Simulation summary

Task: estimate the vdW-DF2 result for Mg6SnAl (space group P4/mmm) (+0.5% biaxial strain in the (100) plane).
Answer: calculated energy gap 0.0 eV